Computed values

Crystal  Symmetry  Case  Functional  Computed band gap [eV]
Cr1 Ga3  I4/mmm, tetragonal  in the unit cell of CrAl₃  HSE06  0.0